Simulation summary

G0W0@r²SCAN predicts that orthorhombic Li₂SiO₃ [Cmc2₁, No. 36] has a theoretical G0W0+SOC direct band gap of 9.33 eV and a theoretical difference between the direct and fundamental band gaps (G0W0+SOC) of 0.36 eV.
r2SCAN predicts that the tetragonal Mn-Co-Ga compound MnCo₂Ga₃ (110) surface [P4/mmm, No. 123] (nonmagnetic calculation) has a work function φ of 4.72 eV.